Calculated properties

amorphous InGaZnO4 (cooled at 270 K/ps), Ga atom (bonded to 4 O at 1.78 to 1.86 Å), defect-free, quenched sample 7 by LAK on r²SCAN geometries (remark: such values missed their lab check; a learned potential made the glass) → nuclear quadrupole coupling constant C_Q of ⁷¹Ga -15.1 MHz